{"formula": "Rb₃BO₃ (rubidium orthoborate)", "sg": "Cmcm", "xc": "r2SCAN meta-GGA", "net spin moment [μB/atom]": 0.00}
{"formula": "Ba₂Hf₂Si₃O₁₂", "sg": "P2₁3", "xc": "r2SCAN meta-GGA", "volume per atom [Å³ per atom]": 14.3}
{"formula": "KTl₅In₆Se₁₂", "sg": "P4/nbm", "case": "(2 1 0) slab", "xc": "r²SCAN+rVV10", "E_surf [J m-2]": 0.39}
{"formula": "HfZr₄N", "sg": "C2/c", "case": "dilute Cu impurity", "xc": "r2SCAN meta-GGA", "solution energy of Cu relative to its pure element [eV]": 0.79, "Cu solution enthalpy at saturation [eV]": 1.39, "Cu-induced volume change per dopant atom [Å^3]": -8.3, "solution enthalpy difference (at saturation minus from the element) [eV]": 0.60}